## Rb2HfW3O12 (R-3m)
HSE06, on r²SCAN+rVV10's cells results
HSE06 band gap change under 1% in-plane tensile strain: -34 meV

## AlZn2YSe5 (R3m, rhombohedral)
HSE06, on optB86b-vdW's cells results
HSE06 band gap change under 1% in-plane tensile strain: 156 meV